Relaxed structures from a DFT study of these cases:
- an O vacancy with added H near the interface of amorphous Al2O3 on amorphous SiO2
- an O vacancy near the interface of amorphous Al2O3 on amorphous SiO2

They can include metastable forms and reference structures, such as a clean host or a free molecule. Learned potentials proposed many of the starting structures, and made any amorphous part.

A periodic cell (Al52HO147Si35, charge +3), relaxed in r2SCAN:
235
Lattice="11 0 0 0 11 0 0 0 24.3453" pbc="T T T"
Al 2.48 7.887 0.009
Al 2.272 3.277 0.2
O 3.024 6.189 0.179
Si 7.056 7.12 0.178
O 3.979 8.888 0.261
Si 8.897 5.019 0.412
O 1.061 2.142 0.51
Al 6.026 4.509 0.633
O 2.434 10.95 0.611
Al 6.492 0.31 0.7
Al 0.572 0.433 0.904
Al 10.532 2.857 1.011
Al 9.809 7.669 1.127
O 8.015 8.129 1.073
O 7.711 4.163 1.206
O 6.088 6.262 1.208
O 9.817 1.319 1.33
Al 3.798 10.229 1.521
O 9.511 5.964 1.627
O 2.756 4.04 1.685
O 1.914 7.754 1.689
O 5.075 0.451 1.804
Al 2.365 5.972 1.96
O 7.593 10.681 2.047
O 5.46 3.867 2.151
O 10.892 3.625 2.53
O 10.489 8.45 2.496
Al 8.581 1.105 2.555
Al 7.365 8.985 2.622
O 0.654 10.727 2.552
O 5.753 8.367 2.775
Al 1.261 9.007 2.814
Al 5.46 6.662 2.874
Al 3.942 3.884 3.046
Al 7.158 4.009 3.045
O 7.159 2.1 3.127
Al 10.226 5.223 3.062
O 3.772 6.001 3.118
O 3.073 9.812 3.063
O 1.192 5.539 3.298
Al 5.609 1.215 3.373
O 8.746 4.311 3.769
O 4.338 2.31 3.859
Al 1.053 3.605 3.886
O 6.339 5.508 3.926
Al 0.329 0.655 4.01
O 9.622 1.263 3.978
O 8.292 8.495 3.987
O 1.557 1.905 4.086
O 9.976 6.354 4.33
Al 10.11 8.079 4.3
O 2.715 4.014 4.464
O 0.95 8.459 4.463
O 5.473 10.88 4.548
Al 3.822 10.154 4.639
Al 2.778 5.786 4.873
Al 3.098 2.192 5.165
Al 9.381 2.42 5.347
O 10.891 3.485 5.312
Al 9.015 5.286 5.417
O 0.267 10.768 5.522
O 2.983 0.404 5.62
O 3.44 8.722 5.604
O 4.289 5.651 5.729
Al 6.108 5.98 5.744
Al 7.815 8.285 5.757
O 7.863 6.461 5.977
Al 1.722 8.296 6.025
O 8.429 3.683 6.13
O 5.966 7.782 6.067
O 9.746 8.52 6.056
O 7.875 10.115 6.055
Al 6.405 0.07 6.175
O 1.855 6.566 6.235
O 6.531 1.744 6.388
Al 9.627 10.413 6.438
Al 1.588 0.055 6.682
O 9.569 1.281 6.65
O 3.51 2.911 6.733
O 10.207 5.549 6.756
O 6.05 4.606 6.949
Al 4.618 8.528 6.926
Al 10.924 4.004 7.048
Al 7.069 3.187 7.119
O 5.477 10.045 7.204
Al 4.298 4.565 7.262
O 1.607 9.43 7.437
O 1.543 4.226 7.6
O 1.252 1.451 7.67
Al 9.787 6.793 7.918
Al 1.839 5.912 8.074
O 10.015 10.524 8.183
Al 10.488 1.325 8.324
Al 2.483 2.797 8.264
O 3.621 5.96 8.266
O 10.102 3.135 8.364
O 8.697 8.108 8.524
O 3.93 8.804 8.555
O 0.403 6.873 8.653
O 8.605 5.667 8.81
O 7.301 3.267 8.911
O 4.229 3.679 8.968
Al 5.627 9.688 8.991
Al 2.349 9.327 9.137
Al 8.866 9.72 9.257
O 7.261 10.44 9.28
Al 8.916 4 9.383
Al 7.611 7.009 9.422
O 6.138 7.99 9.625
O 5.016 0.252 9.663
Al 5.811 3.685 9.833
O 1.914 2.717 9.927
O 1.878 5.388 9.933
O 2.354 10.867 9.973
Al 3.788 5.38 10.085
O 10.815 1.091 10.16
O 5.658 5.358 10.328
O 1.876 8.123 10.437
Al 6.643 0.728 10.482
Al 0.687 6.713 10.521
Al 1.535 1.262 10.847
O 8.271 1.353 10.834
O 9.761 4.205 10.893
O 9.436 9.971 10.857
O 5.872 2.485 11.123
O 10.221 7.383 11.111
Al 4.012 10.928 11.071
Si 9.605 0.521 11.184
Al 1.565 4.009 11.195
O 3.991 6.83 11.208
O 7.709 6.826 11.156
Al 5.833 7.053 11.285
O 3.312 4.167 11.665
Si 2.997 8.031 11.69
O 3.832 9.344 11.688
O 5.806 0.007 11.908
O 2.994 0.979 12.075
O 0.978 5.521 12.145
Si 9.008 7.182 12.129
O 0.927 2.557 12.201
O 7.566 4.04 12.23
Si 9.133 4.379 12.39
Si 6.392 3.042 12.62
O 10.164 0.779 12.677
O 5.988 7.833 12.848
O 9.249 5.849 13.008
O 2.184 7.641 13.018
O 8.564 8.354 13.13
Si 10.776 2.136 13.33
Si 3.664 4.043 13.271
O 5.275 3.973 13.335
O 9.767 3.363 13.444
Si 6.077 0.305 13.483
O 6.813 1.768 13.518
Si 1.63 6.186 13.512
Si 3.204 1.109 13.715
Si 7.087 8.496 13.824
O 3.114 2.697 13.997
O 2.896 5.274 13.99
O 6.893 10.1 14.118
O 4.621 0.497 14.151
O 2.091 0.23 14.461
O 0.547 6.399 14.658
O 0.16 1.816 14.852
O 7.119 7.807 15.281
Si 1.038 0.688 15.61
Si 10.962 6.556 16.156
O 0.208 10.448 16.174
O 9.789 5.474 16.444
O 10.36 8.038 16.422
O 1.841 1.36 16.818
Si 6.905 7.907 16.869
O 1.19 6.314 17.173
O 5.422 7.356 17.201
Si 10.687 9.378 17.268
O 7.091 9.476 17.354
O 1.795 3.807 17.637
O 7.819 6.789 17.605
O 8.143 1.228 17.662
Si 8.833 5.55 17.759
O 3.229 8.396 17.928
O 8.164 4.055 17.967
Si 1.925 2.288 18.112
O 9.455 10.002 18.09
Si 7.978 10.627 18.126
Si 1.923 5.313 18.186
O 3.473 5.775 18.265
Si 4.263 7.196 18.267
O 0.729 9.005 18.441
Si 8.018 2.571 18.627
O 3.35 2.045 18.853
O 9.759 6.034 19.01
Si 2.217 9.05 18.992
O 0.791 1.84 19.216
O 2.629 10.568 19.262
O 6.578 2.334 19.372
O 7.329 10.797 19.625
O 1.2 5.331 19.653
O 9.121 2.514 19.85
O 4.801 7.381 19.82
Si 3.367 0.829 19.919
Si 6.369 0.964 20.229
Si 10.754 5.775 20.244
O 4.856 0.437 20.28
O 2.393 8.183 20.375
Si 0.837 1.394 20.779
Si 3.778 7.679 21.027
O 0.062 0.018 21.143
O 2.417 1.254 21.2
Si 9.64 3.171 21.236
O 9.951 4.722 21.165
O 0.049 6.942 21.303
O 0.046 2.481 21.686
O 6.633 1.259 21.79
O 3.633 6.366 22.006
O 4.335 8.896 21.989
O 9.943 9.002 22.272
O 8.521 2.959 22.405
Si 10.251 10.564 22.472
Si 0.038 7.856 22.603
O 8.873 0.359 22.731
Si 7.814 1.566 22.81
O 1.548 8.325 23.017
O 2.608 4.06 23.102
Si 3.637 5.302 23.2
O 6.15 7.787 23.424
Si 5.12 9.029 23.36
O 5.067 4.667 23.594
O 7.989 5.989 23.824
O 5.889 10.332 23.796
O 0.107 10.645 23.834
O 10.52 7.199 24.005
H 2.445 10.816 23.995
O 7.196 1.695 24.323
O 10.061 4.084 24.264

A periodic cell (Al52HO147Si35, charge +1), relaxed in r2SCAN:
235
Lattice="11 0 0 0 11 0 0 0 24.3453" pbc="T T T"
Al 2.489 7.87 0.072
Al 2.615 2.929 0.228
Si 7.027 7.115 0.238
O 3.068 6.202 0.254
O 4.003 8.876 0.305
O 1.084 2.09 0.404
Si 8.852 4.991 0.436
O 2.321 10.761 0.584
Al 6.505 0.256 0.703
Al 5.979 4.55 0.658
Al 0.523 0.436 0.855
Al 10.639 2.899 0.92
O 8.01 8.119 1.114
O 7.662 4.16 1.233
Al 9.799 7.643 1.155
O 9.837 1.373 1.262
O 6.049 6.29 1.27
Al 3.752 10.246 1.522
O 9.496 5.936 1.629
O 1.852 7.769 1.7
O 2.547 4.115 1.833
O 5.137 0.317 1.853
O 7.645 10.68 2.043
Al 2.363 5.951 2.062
Al 3.924 3.039 2.243
O 5.438 3.924 2.194
Al 8.604 1.157 2.479
O 10.85 3.604 2.491
O 10.455 8.451 2.512
O 0.6 10.739 2.523
Al 7.399 8.996 2.656
O 5.804 8.382 2.845
Al 1.226 9.033 2.801
Al 5.391 6.694 2.954
O 7.145 2.088 3.112
Al 7.096 4.023 3.077
Al 10.229 5.187 3.066
O 3.039 9.867 3.075
O 1.075 5.568 3.306
O 3.662 6.349 3.271
Al 5.671 1.122 3.4
Al 1.169 3.69 3.73
O 4.307 2.155 3.772
O 8.72 4.219 3.816
Al 0.325 0.735 3.943
O 9.603 1.284 3.935
O 1.58 1.947 3.985
O 6.369 5.564 3.982
O 8.333 8.583 4.051
O 9.832 6.366 4.263
Al 10.113 8.067 4.304
O 0.916 8.502 4.473
Al 3.808 10.249 4.625
O 5.519 10.852 4.613
O 2.637 4.051 4.652
Al 2.923 5.768 4.872
Al 3.098 2.337 5.123
Al 9.377 2.519 5.241
O 10.905 3.498 5.242
Al 8.994 5.293 5.408
O 0.251 10.826 5.474
O 2.982 0.5 5.603
O 3.468 8.812 5.588
Al 6.14 5.995 5.793
Al 7.819 8.311 5.778
O 4.348 5.721 5.864
Al 1.773 8.338 5.981
O 7.9 6.491 6.077
O 6.008 7.822 6.06
O 9.77 8.411 6.145
O 7.924 10.135 6.1
Al 6.446 0.094 6.207
O 8.448 3.725 6.176
O 1.938 6.621 6.213
Al 9.646 10.536 6.402
O 6.555 1.761 6.453
Al 1.583 0.137 6.617
O 9.57 1.371 6.593
O 10.269 5.58 6.668
O 3.551 2.924 6.78
Al 4.652 8.579 6.874
Al 10.948 4.02 6.96
O 6.085 4.623 7.025
Al 7.11 3.209 7.163
O 5.525 10.065 7.228
Al 4.324 4.57 7.319
O 1.634 9.513 7.379
O 1.529 4.263 7.631
Al 9.786 6.981 7.623
O 1.252 1.492 7.666
Al 1.823 5.966 7.964
O 10.027 10.605 8.14
Al 10.492 1.401 8.293
Al 2.479 2.833 8.265
O 10.135 3.193 8.335
O 3.551 5.912 8.365
O 0.408 7.011 8.482
O 8.724 8.189 8.503
O 3.96 8.796 8.516
O 8.698 5.757 8.745
O 7.358 3.324 8.956
O 4.253 3.672 9.022
Al 2.393 9.41 9.038
Al 5.66 9.665 8.986
Al 8.881 9.79 9.197
Al 8.978 4.106 9.332
O 7.27 10.469 9.275
Al 7.721 7.063 9.415
O 6.193 7.983 9.621
O 5.012 0.176 9.706
O 1.892 2.768 9.935
Al 5.841 3.702 9.859
O 2.382 10.901 9.962
O 10.803 1.102 10.144
Al 3.732 5.362 10.148
O 1.721 5.492 10.097
Al 0.64 6.923 10.262
O 1.875 8.235 10.319
O 5.63 5.345 10.411
Al 6.632 0.703 10.509
Al 1.544 1.281 10.821
O 9.492 9.93 10.795
O 8.262 1.282 10.898
O 9.771 4.204 10.883
O 5.89 2.449 11.114
O 7.761 6.812 11.144
O 3.987 6.9 11.14
Al 4 10.88 11.109
Si 9.624 0.476 11.174
Al 5.847 7.028 11.243
O 10.294 7.321 11.201
Al 1.479 4.006 11.258
Si 2.92 8.021 11.633
O 3.286 4.207 11.673
O 3.682 9.364 11.855
O 5.791 10.961 11.935
O 3.051 1.027 12.058
O 0.914 2.422 12.192
O 7.574 4.022 12.217
Si 9.031 7.133 12.163
Si 9.155 4.337 12.384
Si 6.415 3.011 12.607
O 0.875 5.05 12.55
O 10.163 0.668 12.685
O 1.984 7.443 12.793
O 6.003 7.811 12.815
O 9.229 5.798 13.048
O 8.571 8.313 13.157
Si 10.757 2.046 13.314
O 5.284 3.923 13.321
Si 3.676 4.074 13.274
O 9.714 3.246 13.405
Si 6.074 0.292 13.499
O 6.839 1.739 13.513
Si 1.611 6.04 13.562
Si 3.213 1.151 13.695
Si 7.077 8.466 13.819
O 3.084 2.736 13.994
O 3.033 5.351 14.037
O 6.874 10.07 14.133
O 4.629 0.549 14.173
O 2.104 0.247 14.428
O 0.643 6.449 14.765
O 0.121 1.76 14.854
O 7.065 7.782 15.284
Si 1.055 0.67 15.591
Si 10.995 6.565 16.222
O 0.271 10.408 16.176
O 9.829 5.465 16.48
O 10.349 8.032 16.474
O 1.856 1.366 16.785
Si 6.903 7.894 16.88
O 1.191 6.34 17.279
O 5.433 7.351 17.275
Si 10.706 9.381 17.289
O 7.116 9.466 17.347
O 8.124 1.235 17.634
O 1.833 3.811 17.605
O 7.835 6.78 17.596
Si 8.862 5.556 17.787
O 8.188 4.062 17.994
O 3.231 8.381 17.969
Si 1.95 2.288 18.083
O 9.475 10.046 18.076
Si 7.985 10.636 18.115
Si 1.932 5.29 18.233
O 3.479 5.76 18.322
Si 4.263 7.185 18.335
O 0.728 9.008 18.474
Si 8.026 2.564 18.626
O 3.38 2.029 18.805
O 9.785 6.079 19.025
Si 2.217 9.043 19.028
O 0.822 1.851 19.188
O 2.627 10.567 19.263
O 6.584 2.334 19.369
O 7.343 10.804 19.613
O 1.177 5.223 19.678
O 9.137 2.457 19.827
Si 3.383 0.831 19.895
O 4.775 7.364 19.888
O 4.87 0.411 20.226
Si 6.373 0.962 20.228
Si 10.75 5.733 20.274
O 2.374 8.178 20.405
Si 0.869 1.429 20.765
O 0.113 0.049 21.128
O 9.843 4.701 21.113
Si 3.736 7.642 21.1
O 2.453 1.295 21.167
Si 9.626 3.138 21.222
O 0.119 6.829 21.373
O 0.07 2.524 21.642
O 6.597 1.254 21.788
O 3.552 6.33 22.043
O 4.31 8.869 22.032
O 10.03 8.968 22.105
O 8.521 2.886 22.376
Si 10.255 10.526 22.408
O 8.84 0.277 22.58
Si 0.071 7.835 22.611
Si 7.815 1.498 22.794
O 1.575 8.293 23.049
O 2.598 4.029 23.225
Si 3.59 5.275 23.277
Si 5.115 9.013 23.396
O 6.161 7.79 23.451
O 5.094 4.752 23.577
O 5.892 10.332 23.76
O 0.009 10.589 23.819
O 7.946 5.983 23.866
O 10.46 7.26 23.994
H 2.352 10.627 23.971
O 9.988 4.079 24.209
O 7.265 1.607 24.321

A periodic cell (Al52HO147Si35, charge +3), relaxed in r2SCAN:
235
Lattice="11 0 0 0 11 0 0 0 24.3453" pbc="T T T"
Al 5.373 0.964 0.054
Al 2.442 2.768 0.156
Si 7.061 7.383 0.233
O 2.947 6.354 0.265
O 3.936 9.022 0.314
O 0.902 1.944 0.358
Si 8.879 5.224 0.416
Al 5.996 4.738 0.619
Al 10.502 2.95 0.812
Al 0.084 0.485 1.001
O 7.668 4.364 1.174
O 6.035 6.499 1.202
Al 9.844 7.814 1.181
O 8.043 8.336 1.168
O 9.594 1.472 1.274
O 1.815 8.093 1.59
O 5.094 0.341 1.724
O 9.529 6.094 1.664
O 2.75 3.319 1.808
Al 4.41 9.701 1.943
Al 2.36 6.451 1.999
O 5.446 4.08 2.139
O 10.905 3.565 2.392
O 5.691 8.606 2.639
O 10.473 8.635 2.563
O 0.7 10.934 2.559
Al 8.52 1.302 2.66
O 7.497 10.883 2.727
Al 7.438 9.151 2.75
Al 4.082 3.455 2.937
O 1.238 5.486 2.89
Al 5.441 6.805 2.904
Al 1.272 9.23 2.861
Al 7.186 4.168 3.032
Al 10.313 5.188 3.012
O 7.136 2.323 3.134
O 3.133 9.835 3.136
Al 1.503 3.631 3.176
O 3.689 6.544 3.193
Al 5.896 0.977 3.3
O 8.79 4.439 3.7
O 4.504 2.054 3.869
O 6.369 5.677 3.899
O 9.67 1.389 3.986
O 8.254 8.319 4.004
Al 0.382 0.873 4.058
O 1.671 2.054 4.072
O 2.98 4.121 4.216
O 10.229 6.314 4.335
Al 10.173 8.049 4.302
O 1.031 8.499 4.449
O 5.521 10.761 4.595
Al 3.841 10.201 4.748
Al 3.022 5.823 4.85
Al 3.187 2.191 5.144
Al 9.435 2.427 5.431
O 10.853 3.469 5.375
Al 9.183 5.235 5.395
O 0.305 10.857 5.496
O 3.522 8.716 5.643
O 2.993 0.438 5.669
O 4.442 5.674 5.774
Al 6.251 5.965 5.777
Al 7.904 8.241 5.796
O 8.005 6.418 5.968
Al 1.8 8.267 6.006
O 9.823 8.55 6.011
O 8.378 3.678 6.053
O 6.08 7.749 6.133
O 7.927 10.075 6.064
Al 6.455 0.021 6.207
O 1.968 6.53 6.172
Al 9.672 10.412 6.428
O 6.534 1.689 6.462
Al 1.596 0.056 6.703
O 9.543 1.249 6.704
O 3.548 2.971 6.681
O 10.289 5.529 6.801
Al 0.014 3.974 7.042
O 6.132 4.606 7.009
Al 4.693 8.474 6.961
Al 7.107 3.151 7.124
O 5.528 10.003 7.238
Al 4.378 4.57 7.274
O 1.648 9.413 7.417
O 1.609 4.217 7.634
O 1.29 1.451 7.693
Al 9.848 6.738 7.964
Al 1.899 5.899 8.063
O 10.095 10.489 8.178
Al 10.522 1.313 8.335
Al 2.546 2.794 8.261
O 3.676 5.948 8.277
O 10.148 3.12 8.359
O 8.755 8.079 8.508
O 3.967 8.77 8.575
O 0.479 6.879 8.654
O 8.657 5.639 8.839
O 7.356 3.229 8.924
O 4.278 3.642 8.955
Al 5.676 9.659 9.011
Al 2.384 9.305 9.13
Al 8.932 9.694 9.247
O 7.318 10.4 9.299
Al 8.967 3.967 9.385
Al 7.664 6.989 9.421
O 6.182 7.951 9.611
O 5.066 0.223 9.676
Al 5.859 3.651 9.83
O 1.973 2.696 9.93
O 1.927 5.374 9.94
O 2.4 10.845 9.973
Al 3.827 5.357 10.093
O 10.857 1.073 10.167
O 5.691 5.322 10.335
Al 6.693 0.696 10.491
Al 0.743 6.698 10.527
O 1.914 8.116 10.453
Al 1.581 1.242 10.842
O 8.318 1.313 10.86
O 9.812 4.167 10.898
O 9.502 9.936 10.852
O 5.916 2.453 11.124
O 10.26 7.345 11.111
Al 4.052 10.904 11.076
Si 9.658 0.485 11.192
Al 1.611 3.986 11.19
O 4.028 6.812 11.201
O 7.748 6.801 11.155
Al 5.869 7.016 11.264
O 3.359 4.141 11.668
Si 3.041 8.014 11.697
O 3.87 9.329 11.711
O 5.85 10.978 11.917
O 3.03 0.947 12.088
O 1.027 5.494 12.146
Si 9.046 7.147 12.132
O 0.973 2.538 12.199
O 7.608 4.01 12.228
Si 9.176 4.344 12.388
Si 6.439 3.007 12.62
O 10.227 0.742 12.684
O 6.006 7.822 12.809
O 9.292 5.814 13.009
O 2.233 7.612 13.026
O 8.587 8.304 13.148
Si 10.824 2.112 13.324
O 5.322 3.934 13.341
Si 3.713 4.011 13.272
O 9.802 3.326 13.445
Si 6.122 0.275 13.49
O 6.863 1.735 13.524
Si 1.686 6.152 13.509
Si 3.248 1.083 13.727
Si 7.093 8.456 13.809
O 3.155 2.672 14.004
O 2.953 5.247 13.992
O 6.928 10.06 14.127
O 4.668 0.475 14.161
O 2.151 0.207 14.501
O 0.599 6.344 14.653
O 0.216 1.804 14.848
O 7.035 7.722 15.244
Si 1.039 0.636 15.601
Si 10.977 6.475 16.132
O 0.165 10.38 16.064
O 9.795 5.393 16.383
O 10.378 7.957 16.396
Si 6.876 7.822 16.837
O 1.752 1.241 16.901
O 1.172 6.21 17.181
Si 10.693 9.325 17.193
O 5.419 7.276 17.28
O 7.097 9.398 17.275
O 7.807 6.694 17.526
O 8.182 1.153 17.616
O 1.754 3.698 17.745
Si 8.839 5.479 17.697
O 8.207 3.974 17.943
O 3.272 8.379 17.988
O 9.459 9.92 18.032
Si 7.983 10.544 18.047
Si 1.891 2.168 18.186
Si 1.882 5.23 18.23
O 3.428 5.709 18.284
Si 4.24 7.119 18.324
O 0.766 9.032 18.357
Si 8.043 2.488 18.59
O 3.343 1.905 18.867
O 9.759 6.024 18.926
Si 2.2 8.978 19.023
O 0.819 1.689 19.342
O 6.576 2.242 19.284
O 2.613 10.444 19.519
O 7.298 10.688 19.527
O 1.141 5.289 19.689
O 9.106 2.412 19.855
O 4.705 7.234 19.914
Si 3.382 0.758 19.999
Si 6.404 0.881 20.159
Si 10.673 5.749 20.214
O 4.882 0.399 20.35
O 2.253 7.984 20.322
Si 0.884 1.407 20.94
O 9.796 4.702 21.068
Si 3.586 7.454 21.055
Si 9.605 3.142 21.217
O 2.502 1.31 21.311
O 10.885 6.911 21.298
O 0.174 0.073 21.518
O 6.813 1.171 21.672
O 0.065 2.579 21.688
O 3.35 6.155 22.008
O 4.08 8.622 22.101
O 9.843 9.023 22.233
O 8.541 2.923 22.431
Si 10.921 7.85 22.574
Si 10.205 10.513 22.687
Si 7.78 1.569 22.856
O 1.443 8.325 22.91
O 8.9 0.406 23.017
H 3.576 1.5 22.99
Si 3.404 5.279 23.349
Si 4.962 9.165 23.289
O 5.404 10.653 23.315
O 2.348 4.093 23.428
O 6.226 8.191 23.521
O 4.894 4.749 23.684
O 3.769 1.699 23.936
O 7.937 6.22 23.862
O 10.433 7.269 24.017
O 10.944 10.315 24.147
O 6.857 1.828 24.187
O 9.971 4.247 24.192
Al 2.413 8.08 24.259

A periodic cell (Al52HO147Si35, charge +3), relaxed in r2SCAN:
235
Lattice="11 0 0 0 11 0 0 0 24.3453" pbc="T T T"
O 0.408 2.169 0.059
O 3.803 9.403 0.224
Si 7.053 7.162 0.293
Al 6.553 4.363 0.382
O 3.387 6.165 0.489
O 8.42 4.155 0.584
O 1.891 10.878 0.553
Al 6.295 0.523 0.699
Al 9.973 3.072 0.84
H 2.795 3.619 0.765
Al 0.175 0.572 0.924
Al 9.851 8.015 0.994
O 8.037 8.304 1.005
O 6.422 6.063 1.343
O 4.703 1.026 1.45
O 9.427 1.475 1.371
O 9.619 6.238 1.442
Al 3.434 10.766 1.411
O 1.775 8.27 1.477
O 2.924 3.365 1.713
O 5.916 3.652 1.886
Al 2.443 6.639 1.851
O 7.297 10.858 2.104
Al 4.482 2.673 2.185
O 10.816 3.646 2.304
O 1.199 5.587 2.466
O 10.456 8.648 2.468
O 0.399 0.034 2.631
Al 7.334 9.077 2.57
Al 8.371 1.182 2.728
O 5.803 8.321 2.655
Al 10.335 5.33 2.783
Al 5.39 6.655 2.808
Al 1.159 9.4 2.792
Al 1.535 3.783 2.912
O 3.004 10.215 3.019
Al 7.084 4.115 3.227
O 3.623 6.578 3.235
O 8.725 4.581 3.524
O 7.132 2.273 3.559
O 1.626 2.122 3.723
O 8.305 8.519 3.917
O 4.405 2.464 3.953
O 6.145 5.464 3.965
Al 0.256 1.07 4.069
O 9.445 1.243 4.093
O 10.236 6.342 4.212
Al 10.162 8.095 4.202
O 2.414 4.288 4.414
O 0.969 8.644 4.387
Al 5.829 1.722 4.615
Al 3.783 10.451 4.592
O 5.502 10.992 4.734
Al 2.969 5.884 4.815
Al 2.859 2.587 5.012
Al 9.112 5.264 5.205
O 2.876 0.679 5.528
O 10.893 2.936 5.543
O 3.502 8.941 5.495
O 0.194 10.983 5.53
Al 9.309 2.238 5.553
Al 7.852 8.236 5.659
Al 6.122 5.982 5.753
O 7.933 6.41 5.844
O 8.314 3.649 5.909
O 4.318 5.758 5.876
Al 1.808 8.44 5.898
O 6.04 7.788 6.049
O 9.787 8.438 6.003
O 1.941 6.711 6.14
O 7.918 10.022 6.071
O 6.443 1.765 6.302
Al 6.506 10.966 6.329
Al 9.668 10.348 6.449
Al 1.571 0.208 6.624
O 10.232 5.393 6.616
O 3.404 3.059 6.655
Al 4.643 8.57 6.799
O 9.224 1.137 6.885
Al 10.938 3.842 7.031
O 6.051 4.599 6.968
Al 7.119 3.241 7.132
Al 4.282 4.561 7.305
O 1.677 9.554 7.323
O 5.5 10.023 7.28
O 1.463 4.253 7.71
Al 9.763 6.719 7.699
O 1.21 1.474 7.755
Al 1.806 5.963 7.837
O 10.126 10.387 8.18
Al 2.453 2.83 8.307
Al 10.446 1.241 8.398
O 10.04 3.052 8.363
O 3.484 5.819 8.383
O 0.384 6.875 8.476
O 8.726 8.018 8.46
O 3.941 8.68 8.45
O 8.653 5.587 8.738
O 7.292 3.224 8.908
O 4.222 3.508 8.919
Al 2.405 9.376 9.003
Al 5.652 9.516 9.009
Al 8.905 9.623 9.201
O 7.287 10.331 9.232
Al 8.936 3.946 9.412
Al 7.699 6.932 9.418
O 6.185 7.856 9.618
O 5.023 0.033 9.722
Al 5.754 3.576 9.84
O 1.864 2.705 9.984
O 2.409 10.841 9.969
O 10.802 0.961 10.197
Al 3.642 5.313 10.196
O 1.713 5.42 10.238
Al 0.652 6.842 10.274
O 1.87 8.178 10.261
O 5.555 5.225 10.379
Al 6.639 0.568 10.501
O 8.268 1.178 10.841
O 9.443 9.798 10.823
Al 1.552 1.196 10.856
O 9.822 4.088 10.909
O 5.882 2.333 11.089
O 7.735 6.661 11.141
O 3.979 6.844 11.127
Al 4.003 10.799 11.141
Si 9.599 0.343 11.204
Al 5.826 6.908 11.245
O 10.249 7.193 11.155
Al 1.452 3.908 11.332
Si 2.892 7.955 11.6
O 3.294 4.102 11.683
O 3.647 9.288 11.88
O 5.798 10.86 11.942
O 3.05 0.935 12.107
O 7.606 3.899 12.14
O 0.891 2.28 12.246
Si 9.013 7.008 12.156
Si 9.178 4.217 12.407
Si 6.437 2.908 12.572
O 10.094 0.547 12.724
O 0.879 4.874 12.692
O 1.917 7.317 12.691
O 5.988 7.727 12.791
O 9.233 5.685 13.055
O 8.554 8.189 13.147
O 5.325 3.834 13.294
Si 3.717 4.001 13.276
Si 10.725 1.907 13.358
O 9.692 3.122 13.446
Si 6.095 0.207 13.502
O 6.877 1.645 13.481
Si 1.659 5.951 13.569
Si 3.234 1.09 13.743
Si 7.059 8.374 13.802
O 3.115 2.681 14.022
O 3.117 5.318 14.008
O 6.891 9.978 14.127
O 4.663 0.491 14.19
O 2.162 0.203 14.553
O 0.782 6.454 14.804
O 0.078 1.594 14.899
O 7.003 7.692 15.267
Si 1.04 0.553 15.666
Si 0.101 6.447 16.238
O 0.315 10.246 16.248
O 9.948 5.309 16.373
O 10.415 7.873 16.588
O 1.72 1.261 16.937
Si 6.944 7.756 16.866
O 1.267 6.177 17.324
O 5.508 7.234 17.384
Si 10.796 9.222 17.383
O 7.245 9.306 17.38
O 7.883 6.574 17.453
Si 8.92 5.374 17.62
O 8.335 1.05 17.668
O 1.829 3.666 17.848
O 8.304 3.866 17.851
O 3.364 8.315 18.123
Si 1.905 2.125 18.248
O 9.581 9.855 18.235
Si 8.1 10.463 18.167
Si 1.997 5.189 18.341
O 3.537 5.664 18.446
Si 4.361 7.077 18.464
Si 8.133 2.421 18.553
O 0.835 8.849 18.563
O 3.343 1.833 18.934
O 9.792 5.874 18.903
O 6.65 2.209 19.203
Si 2.298 8.873 19.183
O 0.806 1.646 19.415
O 2.614 10.391 19.595
O 7.394 10.709 19.636
O 1.203 5.211 19.785
O 9.188 2.454 19.876
O 4.893 7.23 20.017
Si 3.42 0.686 20.063
Si 6.431 0.91 20.161
Si 10.727 5.737 20.174
O 4.941 0.341 20.322
O 2.459 7.942 20.513
Si 0.947 1.358 20.999
O 10.93 7.005 21.12
Si 9.679 3.185 21.208
O 9.866 4.755 21.161
Si 3.858 7.518 21.233
O 2.519 1.218 21.365
O 6.715 1.45 21.649
O 0.305 2.778 21.689
O 0.039 0.27 21.765
O 4.351 8.841 22.087
O 9.782 9.045 22.094
O 3.672 6.237 22.206
Si 10.883 7.899 22.414
O 8.785 2.819 22.502
Si 7.742 1.606 22.833
Si 9.999 10.483 22.755
O 8.625 0.272 22.929
O 1.292 8.486 22.921
Al 0.924 3.468 23.312
O 2.51 4.129 23.454
Si 3.725 5.275 23.517
Si 5.043 9.147 23.502
O 5.169 4.537 23.688
O 7.947 6.189 23.67
O 10.262 7.136 23.765
O 5.868 7.8 23.821
O 5.981 10.4 23.791
O 10.576 4.5 23.913
O 6.969 1.932 24.231
Si 9.359 5.548 24.299
Al 2.01 9.177 24.293
O 10.499 10.184 24.303
